DFT results

Within r²SCAN, KEuPdO3 (C2/m) is found to have a calculated largest energy gap near the Fermi level of 0.375 eV and a calculated energy gap between occupied and unoccupied states of 0.102 eV.
Within PBEsol, tetragonal VSn2 intermetallic (I4/mcm, tetragonal) is found to have a N(E) within ~0.2 eV of E_F of 0.749 states/eV per atom.
Within r²SCAN, a sheet of Zr2TiSe6 (P-31m) (2 layers) is found to have a calculated band-gap energy of 0.38 eV.
orthorhombic ordered Hf0.5Zr1.5N (Amm2, orthorhombic) was studied in r²SCAN, where its volume equals 15.9 Å^3/atom.
Within HSE06, the (100) surface of IrPdZnSn (I-4m2) (8.3 Å film) is found to have an E_vac − E_F of 4.45 eV.
Within r²SCAN, tetragonal ordered CdSe0.2Te0.8 (I-4, tetragonal) is found to have a length of lattice vector a of 10.23 Å, a c of 6.472 Å, a mass density of 5.642 g cm⁻³, an avg. NN distance r_NN of 2.754 Å and an average distance from Cd to its 4 nearest neighbors of 2.804 Å.
Hg-site Li (next to 2 Se and 2 Te) in monoclinic Cd2Hg4Se3Te3 (Cm, monoclinic) (on 1 of 12 sublattice sites) was studied in PBEsol, where its energy of substitution equals -0.91 eV.
Within HSE06, Mg-site Cu in chalcopyrite MgGeAs2 (on 1 of 8 sublattice sites) is found to have a calculated largest energy gap near the Fermi level of 1.252 eV and a calculated energy gap between occupied and unoccupied states of 0.000 eV.
orthorhombic silver tin indium selenide (AgSnInSe3) (Cmcm, orthorhombic) was studied in HSE06, where its calculated largest energy gap near the Fermi level equals 1.416 eV and its calculated energy gap between occupied and unoccupied states equals 1.416 eV.
Within vdW-DF3-opt1, Sc2Se (Pnma) (remark: doubtful: it includes the strain energy of another functional's geometry) is found to have a formation energy per atom of -1.10 eV per atom.
Within MS0, trigonal HgGeSe(11-20) surface (P3m1, trigonal) (3.9 Å thick layer) is found to have an E_vac − E_CBM of 3.89 eV.
Within WC, the (001) surface of TiCuSb (I4/mmm) (20.1 Å film) is found to have an E_vac − E_F of 3.76 eV.
Within PBEsol, tetragonal CaSc2Pd2 intermetallic (P4/mbm, tetragonal) is found to have a volume of 20.5 Å^3/atom.
The (010) surface of MgCdO2 (Pmmn) (4.5 Å film) was studied in r²SCAN, where its specific surface energy equals 0.81 J m⁻².
Within HSE06, the (101) surface of U2N2Te (I4/mmm) (7.3 Å film) is found to have a total magnetic moment per atom of 0.80 μB per atom.
A neutral Al-on-Sc antisite defect in hexagonal ScAuAl intermetallic (P-62c, hexagonal) (supercell size: 36 atoms) was studied in r²SCAN, where its N(E) within ~0.4 eV of E_F equals 0.405 states/eV per atom.
Within AM05, tetragonal iron nickel sulfide (FeNi2S4) (I41/amd, tetragonal) is found to have a N(E) within ~0.4 eV of E_F of 0.546 states/eV per atom.
Within PET-OMat-S (machine-learned potential), Fe-site Bi in L12 Fe3Pt (Pm-3m, cubic) (on 1 of 24 sublattice sites) is found to have an energy of substitution of 1.56 eV.
Within r²SCAN, the (100) surface of KNa2VO4 (I-42m) (8.6 Å film) is found to have an ionization potential of 6.45 eV.
Within HSEsol, the (010) surface of IrSiTe (P21/c) (9.4 Å film) is found to have a calculated E_g (direct) of 0.508 eV.
Sr-site Ca in hexagonal strontium silver silicide (SrAgSi) (P63/mmc, hexagonal) (on 1 of 8 sublattice sites) was studied in r²SCAN, where its length of lattice vector a equals 4.327 Å, its c equals 9.233 Å, its average of the 12 shortest interatomic distances from the doping site equals 3.370 Å and its relative change in volume per atom equals -1.248 %.
A neutral I-on-Br antisite defect in a sheet of AcFBrI (36-atom supercell, referenced to the pure elements) was studied in r²SCAN+SOC (remark: doubtful: it includes the strain energy of another functional's geometry), where its E_form equals 0.62 eV.
Ti substituting for Hf in Hf2CrB6 (P-31m) (1 in 6) was studied in optB86b-vdW, where its N(E) within ~0.4 eV of E_F equals 0.280 states/eV per atom, its spin polarization around the Fermi energy equals 38.02 %, its net magnetic moment of the simulation cell (spin only) equals 5.759 μB and its maximum site-projected spin moment equals 1.849 μB.
Si-site Cd in tetragonal niobium silicide (Nb3Si2) (P4/mbm, tetragonal) (on 1 of 12 sublattice sites) was studied in HSE03, where its N(E) within ~0.4 eV of E_F equals 0.442 states/eV per atom.
SnBiSbTe4 (P2/m) was studied in rVV10, where its volume equals 34.8 Å^3/atom.
A freestanding sheet of rhombohedral tantalum vanadium molybdenum oxide (TaVMo2O11) (R3m, rhombohedral) (1 layer thick) was studied in vdW-DF-C09 (remark: doubtful), where its ionization potential equals 8.50 eV.
Within r²SCAN, Sc4SbTe3S (Cm) is found to have a mass density of 5.058 g cm⁻³, an avg. NN distance r_NN of 2.786 Å, a length of lattice vector a of 13.50 Å, a b-axis length of 4.004 Å, a c of 9.940 Å and a conventional-cell β of 118.9 degrees.
The (101) surface of MoCo8 (I4/mmm) (12.7 Å film) was studied in PBEsol (remark: doubtful), where its total magnetic moment per atom equals 1.08 μB per atom.
monoclinic Ba2Ge2As3P (C2, monoclinic) was studied in HSE06, where its calculated band-gap energy equals 0.70 eV.
Within r²SCAN, orthorhombic barium scandium aluminum oxide (Ba6Sc3AlO12) (Amm2, orthorhombic) is found to have an average distance from Sc to its 5 nearest neighbors of 2.080 Å.
Within PBEsol, orthorhombic beryllium cadmium selenide (BeCdSe2) (Pna21, orthorhombic) is found to have a bulk modulus K of 64 GPa.
Within r²SCAN, a neutral O-site vacancy (next to 1 Cu and 2 Ir) in tetragonal iridium copper oxide (IrCuO4) (I41md, tetragonal) (supercell size: 24 atoms) is found to have an average outward relaxation of the first-neighbor shell around the defect of 0.076 Å and a maximum atomic displacement in the host lattice of 0.191 Å.